[RPBE//r²SCAN+rVV10] hydroxylated α-quartz SiO₂(0001) (9.7 geminal silanols/nm²), etch step (*O)2SiF2 + HF(g) + MeOH(g) → (*O)SiF3 + *OH + CH3OH(g) (HF breaking the Si-O back bond, with MeOH as the proton's relay), 1.44 nm² cell (remark: r2SCAN+rVV10 missed its lab check on barriers; a higher saddle may lie on the way; a lower path may exist): activation energy from the adsorbed state = 2.21 eV, E(TS) − E(separated reactants) = 1.46 eV, energy barrier for the back reaction from the adsorbed product complex = 0.98 eV, ΔE_overall (maximum of later-state minus earlier-state energy, incl. desorption) = 2.21 eV